Compound  Space group  Case  Functional  Remark  Result
H-terminated 4H-SiC(0001) (one H per surface Si atom)  -  etch step (*C)3Si• + C2F6(g) → (*C)3SiF + CF3(CF2)(g) (the dangling bond taking F from C2F6), in-plane cell area of 0.98 nm²  HSE06-D3(BJ)//r2SCAN+rVV10 with a ωB97M-V cluster correction  r2SCAN+rVV10 missed its lab check on barriers; on the hexagonally stacked one of this polytype's two terraces; semilocal DFT tends to lower or remove radicals' barriers  barrier height ΔE‡ above the adsorbed pre-reaction complex 1.17 eV; transition state energy ETS referenced to the free reactants 1.00 eV; reverse barrier height measured from the adsorbed product state 2.59 eV; overall activation barrier including desorption (largest uphill energy difference from any state to a later one) 1.17 eV
α-quartz GeO2  P3121  Pb on Ge's site  DFT (r2SCAN)  -  number of unpaired electrons (q = +1) 1; number of unpaired electrons (q = 0) 0.0; number of unpaired electrons (q = -2) 0.0
ionization equilibrium [Mg(C2H3O2)(H2O)5]⁺ ⇌ H⁺ + [Mg(C2H3O2)(OH)(H2O)4] in aqueous media  -  ligand, in any protonation state: acetate  PBE0-D3(BJ)/SMD//B3LYP-D4 with no outer waters and a literature proton hydration energy  the same calculation in ωB97M-V/SMD missed its lab check; the method's mean absolute error on like measurements is 4.1 log units  −log₁₀ Ka (T = 25 °C) 16.0
indium substituting for silicon near the interface of amorphous SiO2 on amorphous InGaZnO4, model 2  -  interface 1, depth 0.3 Å into a-SiO2, 4 oxygen neighbors  HISS  one site in one model; includes a wider rearrangement of the stack; involves a charge at which the stack's own anions bond to each other; not converged with the cell's size; the same calculation in HSE06 missed its lab check  U_eff (q = 0) 0.26 eV
a-SiO2 (4.1 OH/nm²)  -  O atom (bonded to H, and to Si of the surface; donating an H bond to O) of intact adsorbed OH, areal coverage of 0.69 per square nanometer  r2SCAN on r2SCAN+rVV10 geometries  one small patch, and a learned potential made the glass; the surface is metastable, as it has a lower form; a bond of the surface opens  atoms-in-molecules (AIM) charge on O in the ground state -1.51 e; atoms-in-molecules (AIM) charge on O with the core vacancy present and its charge counted -1.01 e; adsorbate Bader electron gain in the core-hole state (overstates charge transfer) 0.21
pristine β-Ga2O3(010)  -  reaction GaCl3(CH3CN)* + 3 H* (on O) → Ga vacancy holding 3 H + GaCl3(CH3CN)(g) at a top Ga atom (originally bonded to 3 O), cell area 1.37 nm²  ωB97M-V//r2SCAN+rVV10  not checked against measurements; a state may be metastable; the surface is metastable, as it has a lower form  energy change on desorption of the etch product 3.00 eV
amorphous multicomponent oxide with In, Ga and Zn cations in a mole ratio of 1:4:1  -  O atom (bonded to 3 Ga; 3.63 Å from the defect) at an O vacancy (charge 0; the missing O was bonded to 1 In, 1 Ga and 2 Zn; nearest metals Zn at 1.7 Å, In at 1.7 Å, Zn at 1.8 Å, Ga at 2.4 Å and Ga at 3.6 Å)  DFT (r2SCAN)  such values missed their lab check; a learned potential made the glass  nuclear quadrupole coupling constant C_Q of ¹⁷O 6.19 MHz; EFG asymmetry parameter η 0.55
the aqueous cleavage of the Si-O bond of Si(OH)F2-OH by F⁻  -  3 further explicit waters, etchant at 1 mol/L, associative path  ωB97M-V/SMD//B3LYP-D4  this method missed its lab check; the change with temperature is unreliable  Gibbs free energy of activation ΔG‡ at 80 °C for the greatest climb from the reactants or any previously reached minimum 82.5 kJ/mol; log10 of the pseudo-first-order Eyring rate constant per bond in s⁻¹ at 80 °C and 1 mol/L etchant 0.7
Pca2_1 Hf0.5Zr0.5O2 (111) slab in vacuum (6 cation layers)  -  polar axis c, Hf and Zr in alternate planes, with 1 × (OH⁻ added on the positive face and H⁺ added on the negative face), doped with 2 N for O and 1 O vacancy per 45 Å² cell, dopants in the outermost cation layer at the polarization's positive face  PBEsol on r2SCAN+rVV10 geometries  the same calculation in r2SCAN+rVV10 missed its lab check; includes a lasting rearrangement of the host  energy of segregation from the center of the slab (negative if exothermic) -0.898 eV per N
ZnO (P63mc) with La on 1.39% of the Zn sites (5.9×10²⁰ cm⁻³)  -  periodic array of neutral dopants, at the undoped r2SCAN lattice, no spin-orbit coupling  TASK on r2SCAN geometries  not checked against measurements  Fermi energy measured from the bottom of the conduction band in the dopant-free host with as many added electrons and a uniform neutralizing background 0.793 eV
In-Zn-O in the amorphous phase (In:Zn at. ratio 1:5)  -  Zn atom (bonded to 4 O; 3.90 Å from the defect) at an O vacancy (charge 0; the missing O was bonded to 4 Zn; nearest metals Zn at 1.7 Å, Zn at 1.8 Å, Zn at 1.9 Å, Zn at 2.1 Å and Zn at 3.2 Å)  DFT (r2SCAN)  such values missed their lab check; a learned potential made the glass; it may ionize in a larger cell; the sign means little, as η is near 1  nuclear quadrupole coupling constant C_Q of ⁶⁷Zn 11.6 MHz; EFG asymmetry parameter η 0.95
amorphous multicomponent oxide with In, Ga and Zn cations in a mole ratio of 2:1:2  -  In atom (bonded to 6 O at 2.13 to 2.37 Å), defect-free, melt-quenched sample 7  LAK on r2SCAN geometries  such values missed their lab check, which had only other elements; a learned potential made the glass  quadrupole coupling constant C_Q of ¹¹⁵In 147 MHz
Ni3Si  Pm-3m  interstitial Ar, another low site, Ar takes a site of Si and pushes that atom out, Ar next to 10 Ni and 2 Si, host Si displaced off the lattice sites, 0.53 Å from the nearest ideal Si site  DFT (r2SCAN)  -  energy quantum of the softest of the three localised argon vibrations with the host held fixed 24 meV; ħω_2 of Ar in the frozen host (ω1 ≤ ω2 ≤ ω3) 25 meV; highest of the three localised-mode energies of argon (frozen host) 35 meV
transition state for diffusion of O into the stepped Ru(10-15) surface  -  most weakly held atom of an adsorbed O layer, 14.8 atoms per nm² (15 per cell), remainder left on the surface, between the shallow (≤ 2.15 Å) and deeper (2.15–4.3 Å) minima, both lowest-energy sites  rev-vdW-DF2  -  signed vertical distance of O above the clean slab's top atoms -4.50 Å; d_min(O–Ru) 1.85 Å; d(O–O) to the nearest other atom of the adlayer 4.78 Å; Bader charge on O -0.93 e
tetragonal (P42/nmc) ZrO2 with Al on 3.12% of the cation sites and Cl on 1.56% of the anion sites  -  stress-free, one quasi-random Zr31AlO63Cl cell  DFT (r2SCAN)  not checked against measurements  calculated Eg (counting any defect levels) 4.44 eV
Ga-Zn-O in the amorphous phase (Ga:Zn at. ratio 1:5)  -  O atom (bonded to 1 Ga and 2 Zn; 2.91 Å from the defect) at an O vacancy (charge +2; the missing O was bonded to 1 Ga and 2 Zn; nearest metals Ga at 1.8 Å, Zn at 2.1 Å, Zn at 2.5 Å, Zn at 3.2 Å and Zn at 3.6 Å)  HSE06 on r2SCAN geometries  such values missed their lab check; a learned potential made the glass  nuclear quadrupole coupling constant C_Q of ¹⁷O 4.65 MHz